Computed values

MS-B86bl run on HfSnSe2Te2 [P-3m1], neutral Te-on-Sn antisite, 24-atom cell, from the pure elements (remark: doubtful: it includes the strain energy of another functional's geometry) finished: formation enthalpy = 1.12 eV
HSE06 run on tetragonal PtNi₅Sn₂ [I4/mmm, no. 139], substitutional lead on the tin site, substituted fraction x = 1/8 finished: density of states within about 0.4 eV of the Fermi energy = 0.428 states/eV per atom
vdW-DF3-opt2 run on orthorhombic Zr₃CP [Cmcm, no. 63], (100) slab, film thickness 6.9 Å (remark: doubtful: it includes the strain energy of another functional's geometry) finished: surface energy per unit area = 2.68 J/m^2
r²SCAN+D3(BJ)-ATM run on cubic Ba₂ScSbO₆ [Fm3̄m, no. 225], substitutional sulfur on the oxygen site, substituted fraction x = 1/24 finished: ΔE_sub = 4.19 eV
HSE06 run on monoclinic ordered Ga₀.₂Al₀.₈As₀.₈Sb₀.₂ [Cm, no. 8] finished: average volume per atom = 24.1 Å3/atom
LAK run on Mg3S2Se [Cc], (010) surface, 6.1 Å film finished: conduction band minimum below the vacuum level = 2.91 eV
r2SCAN run on RuCo2Ni2Al5 [Cm] finished: computed bandgap = 0.00 eV
HISS run on tetragonal TaCu₂Al [P4mm, no. 99] finished: density of states within about 0.4 eV of the Fermi energy = 0.284 states/eV per atom
PBEsol run on tetragonal IrNi₆Cu [P4/mmm, no. 123], substitutional platinum on the nickel site (next to 4 Ir and 8 Ni), substituted fraction x = 1/24 (remark: doubtful) finished: net spin magnetic moment per cell = 12.38 μB
PBEsol run on monoclinic Hf₂Co₃Si₄ [P2₁/c, no. 14], (001) slab, film thickness 9.6 Å finished: surface energy per unit area = 2.53 J/m^2
r2SCAN run on cubic ordered LiCl₀.₇₅Br₀.₂₅ [Pm3̄m, no. 221], substitutional magnesium on the lithium site (next to 6 Cl), substituted fraction x = 1/32 finished: a = 5.223 Å, mean distance between the dopant and its 6 nearest neighbours = 2.790 Å, volumetric strain based on volume per atom = 2.037 %
r2SCAN run on cubic MgCu₅ [F4̄3m, no. 216], substitutional zinc on the magnesium site, substituted fraction x = 1/4 finished: density of states within about 0.4 eV of the Fermi energy = 0.322 states/eV per atom